Within vdW-DF3-opt2, RbSnCl3 (space group P21/m) (remark: doubtful: it includes the strain energy of another functional's geometry) is found to have a ΔEf of -1.58 eV per atom. Ga on the Nb site in anti-NiAs-type NbN (1 out of 24) was studied in r2SCAN, where its near-Fermi-level density of states (DOS, window half-width ≈ 0.4 eV) equals 0.238 states/eV per atom. CaCo4In6 (001) (space group I-42m) (film thickness 9.5 Å) was studied in SevenNet-l3i5 (machine-learned potential), where its surface energy γ equals 0.69 J m⁻². Within PBEsol, CuTiGe (11-20) (space group P6_3mc) (film thickness 8.1 Å) is found to have a surface energy γ of 1.81 J m⁻².